First-principles data

## clean Cu(111), surface Cu atom (bonded to 9 Cu, and to Ge of the adsorbate; 0.1 Å below the adsorbate-free surface's top heavy atom) beside reacted GeBr4 (split into Br2Ge (on Cu) and 2 × Br (on Cu)), 1.14 nm⁻² coverage
PBEsol ΔSCF on r2SCAN+rVV10 geometries results
remark: its lab check passed, but had no case like this; other products may be lower
Fermi-referenced Cu 2p3/2 XPS binding energy calibrated to a single measured peak: 933.12 eV
Cu 2p3/2 CLS relative to the substrate component: 0.31 eV